DFT results

With DFT (r2SCAN), we obtain for Se substituting for Si in CdSiP2 [I-42d] (1 in 8) an a-axis length of 5.719 Å, a unit-cell edge length c of 10.64 Å, an average of the 4 shortest interatomic distances from the doping site of 2.511 Å and a ΔV/V (per-atom volumes) of 2.362 %. With PET-MAD-S 1.6 (machine-learned potential), we obtain for a free-standing 2D crystal of AuBi₂F₁₂ [P1̄] (1-layer-thick film) (remark: doubtful: it includes the strain energy of another functional's geometry) a formation energy of -1.71 eV atom⁻¹. With hybrid DFT (HSE06), we obtain for a neutral H interstitial in HfTiSi4 [Pmma] (48-atom cell, from the pure elements) (remark: doubtful: it includes the strain energy of another functional's geometry) an E_f of 1.20 eV. With EAM (force field), we obtain for Au4Cu3 [I4/mmm] (remark: doubtful: it relaxed to a cell whose proportions differ from the given one's by over 8%) a C44 of 62.60 GPa, an isotropic Poisson ratio (VRH) of 0.412, a longitudinal sound velocity vl (polycrystalline) of 3.826 km/s, an isotropic aggregate VS of 1.482 km/s and a Debye temperature (elastic) of 205.8 K. With DFT (r2SCAN), we obtain for SrYAgSe₃ [C2/m] an a-axis length of 18.12 Å, a unit-cell parameter b of 4.128 Å and a unit-cell edge length c of 8.646 Å. Calculations on BaCaRu₃O₁₀ [Cm] with SevenNet-0 (machine-learned potential) yield a maximum zone-centre vibrational frequency of the computational cell of 642.7 cm⁻¹. Calculations on a (112̄0) slab of GdTlSe₂ [R3̄m] (thickness t = 8.3 Å) with hybrid DFT (HSE06) yield a VBM depth below vacuum of 4.80 eV. Calculations on CaYSe₂F [P4/nmm] with hybrid DFT (HSE06) (remark: doubtful: it includes the strain energy of another functional's geometry) yield a formation energy of -2.66 eV atom⁻¹. With hybrid DFT (HSE06), we obtain for a (100) slab of V₃Ru₄Ni [I4/mmm] (thickness t = 6.3 Å) a N(E) within ~0.2 eV of EF of 0.759 states/eV per atom. With M06-SX, we obtain for CaLa₃Fe₄O₁₂ [Pm] a max. atomic spin moment ms of 4.212 μ_B. When undoped CdS (phase not stated) is measured, the band gap is 2.4 eV (bulk crystal). With hybrid DFT (HSE06), we obtain for a mercury substitutional on cadmium (Hg_Cd) (site 6 of 6) in CdS [Cm] (sublattice concentration 1/18) a calculated largest eigenvalue gap in the neighborhood of the Fermi level of 2.001 eV and a calculated occupied-unoccupied gap of 2.001 eV. With rev-vdW-DF2, we obtain for Bi6SeS5Te3 [Cm] a formation energy of -0.33 eV atom⁻¹. With PBE0@PBE, we obtain for a (112̄0) slab of Cd₂HgS₃ [P3m1] (thickness t = 6.2 Å) a calculated band gap Eg of 2.99 eV. With DFT (r2SCAN), we obtain for a (112̄0) slab of Ta₄ZnGaC₂ [P6̄m2] (thickness t = 6.2 Å) a N(E) within ~0.2 eV of EF of 0.573 states/eV per atom. Calculations on Rb₃K₂CuAsP [R3m] with GAM yield a GH of 7.00 GPa, a Young's modulus (Voigt–Reuss–Hill average) of 18.16 GPa, a maximum zone-centre vibrational frequency of the computational cell of 306.3 cm⁻¹, an E_mix (ref. Rb₃K₂CuP₂ and Rb₃K₂CuAs₂, both R3̄m) of 0.451 meV atom⁻¹, an isotropic Poisson ratio (VRH) of 0.298 and a longitudinal sound velocity vl (polycrystalline) of 2.826 km/s. With HSE12s, we obtain for Ti₃CrTe₈ [R3̄m] a max. atomic spin moment ms of 3.430 μ_B.